* Ba2Cu2STeSe (space group #8), (001) plane strained biaxially by +1%: PET-MAD-S 1.6 (machine-learned potential) (remark: without LO-TO splitting) highest Γ-point phonon frequency 260 1/cm
* ScCo3B2 (space group P6/mmm), +1% uniaxial strain along [11-20]: GGA-PBEsol electronic DOS in a window of about ±0.2 eV centered on the Fermi energy 0.509 states/eV per atom, strain energy 1.109 meV atom⁻¹, uniaxial tensile stress (negative in compression) 3.228 GPa